1. Ca2 Cd1 Np1 O6 (space group R3): r2SCAN shifted to the HSE06 gap refractive index for 589 nm light polarised normal to the c axis 2.06, index of refraction for c-polarized light (589 nm) 2.04
2. C$_{13}$H$_{9}$CoN$_{5}$O$_{5}$ (space group C2/c): r2SCAN+rVV10 shifted to the HSE06 gap refractive index at 589 nm at 28° to the c axis 1.54, b-axis refractive index at 589 nm 1.90, principal refractive index at 589 nm (23° from a) 1.96
3. C$_{17}$H$_{19}$ClO (space group P$\bar{1}$): r2SCAN+rVV10 shifted to the HSE06 gap refractive index at 589 nm at 7° to the c axis 1.71, index of refraction at 24° to the b-axis for a wavelength of 589 nm 1.75, principal refractive index at 589 nm (42° from a) 1.85
4. O13 Pb4 Pt2 Sb2 (space group Imm2): r2SCAN shifted to the HSE06 gap refractive index n$_{a}$ at 589 nm 2.77, b-axis refractive index at 589 nm 2.65, index of refraction for c-polarized light (589 nm) 2.70
5. Er3 Ho1 S8 Tl4 (space group R$\bar{3}$m): r2SCAN+rVV10 shifted to the HSE06 gap refractive index for 589 nm light polarised normal to the c axis 2.72, index of refraction for c-polarized light (589 nm) 2.83
6. Mg1 O6 Ti3 (space group R$\bar{3}$): r2SCAN+U shifted to the HSE06 gap refractive index for 589 nm light polarised normal to the c axis 2.55, index of refraction for c-polarized light (589 nm) 1.80
7. SbSe6IF6 (space group P2/c): r2SCAN+rVV10 shifted to the HSE06 gap principal refractive index at 589 nm (44° from a) 2.32, b-axis refractive index at 589 nm 2.55, refractive index at 589 nm at 15° to the c axis 3.15
8. SrBi2TiO6 (space group R3): r2SCAN shifted to the HSE06 gap+SOC refractive index for 589 nm light polarised normal to the c axis 2.56, index of refraction for c-polarized light (589 nm) 2.38
9. Sc2CI2 (space group P-3m1): r2SCAN+rVV10 shifted to the HSE06 gap refractive index for 589 nm light polarised normal to the c axis 4.06, index of refraction for c-polarized light (589 nm) 3.24
10. Sr2PuCl8 (space group C2/m): r2SCAN+rVV10 shifted to the HSE06 gap b-axis refractive index at 589 nm 1.78, refractive index at 589 nm for light polarized nearly perpendicular to the ab plane 1.83, principal refractive index at 589 nm (5° from a) 1.92
11. Na2AlBr5 (space group Cmcm): r2SCAN+rVV10 shifted to the HSE06 gap refractive index n$_{a}$ at 589 nm 1.80, b-axis refractive index at 589 nm 1.78, index of refraction for c-polarized light (589 nm) 1.81
12. KGd2CuS4 (space group Cmcm): r2SCAN shifted to the HSE06 gap refractive index n$_{a}$ at 589 nm 2.56, b-axis refractive index at 589 nm 2.48, index of refraction for c-polarized light (589 nm) 2.66
13. RhSeF (space group P3m1): r2SCAN+rVV10 shifted to the HSE06 gap refractive index for 589 nm light polarised normal to the c axis 3.58, index of refraction for c-polarized light (589 nm) 2.58
14. Ba1 Nb1 Rb1 S4 (space group P2$_{1}$/m): r2SCAN+rVV10 shifted to the HSE06 gap refractive index at 589 nm for light polarized nearly perpendicular to the ab plane 2.26, b-axis refractive index at 589 nm 2.33, principal refractive index at 589 nm (3° from a) 2.36
15. Br1 Ca1 Cl2 Tl1 (space group Cmcm): r2SCAN shifted to the HSE06 gap+SOC refractive index n$_{a}$ at 589 nm 1.98, b-axis refractive index at 589 nm 2.02, index of refraction for c-polarized light (589 nm) 1.96
16. Ac1 Ce2 K3 Se6 (space group C2/m): r2SCAN+rVV10 shifted to the HSE06 gap index of refraction at 589 nm for light polarized perpendicular to the ab-plane 2.02, b-axis refractive index at 589 nm 2.13, refractive index n$_{a}$ at 589 nm 2.13
17. Cl6 Cs1 K1 Mn2 (space group C2/c): r2SCAN+U+rVV10 shifted to the HSE06 gap refractive index at 589 nm at 11° to the c axis 1.62, b-axis refractive index at 589 nm 1.64, principal refractive index at 589 nm (25° from a) 1.64
18. Br2 Fr1 I1 (space group R$\bar{3}$m): r2SCAN+rVV10 shifted to the HSE06 gap refractive index for 589 nm light polarised normal to the c axis 1.78, index of refraction for c-polarized light (589 nm) 2.81
19. Ruddlesden-Popper Ba$_{2}$ZrO$_{4}$ (space group I4/mmm): r2SCAN shifted to the HSE06 gap refractive index for 589 nm light polarised normal to the c axis 2.00, index of refraction for c-polarized light (589 nm) 2.05
20. Cs3ScPu2Se6 (space group C2/m): r2SCAN+rVV10 shifted to the HSE06 gap refractive index at 589 nm for light polarized nearly perpendicular to the ab plane 2.20, b-axis refractive index at 589 nm 2.43, principal refractive index at 589 nm (6° from a) 2.43
21. Na2 Pt1 S2 (space group Cmc2$_{1}$): r2SCAN shifted to the HSE06 gap refractive index n$_{a}$ at 589 nm 2.93, b-axis refractive index at 589 nm 2.28, index of refraction for c-polarized light (589 nm) 2.43
22. O6 Pd2 Sr3 (space group C2/c): r2SCAN shifted to the HSE06 gap b-axis refractive index at 589 nm 2.25, refractive index at 589 nm at 37° to the c axis 2.25, principal refractive index at 589 nm (37° from a) 2.46
23. Hf1 S1 Se1 (space group P3m1): r2SCAN+rVV10 shifted to the HSE06 gap refractive index for 589 nm light polarised normal to the c axis 3.72, index of refraction for c-polarized light (589 nm) 2.92
24. Rb2KAgCl4 (space group Cmcm): r2SCAN+rVV10 shifted to the HSE06 gap refractive index n$_{a}$ at 589 nm 1.65, b-axis refractive index at 589 nm 1.64, index of refraction for c-polarized light (589 nm) 1.62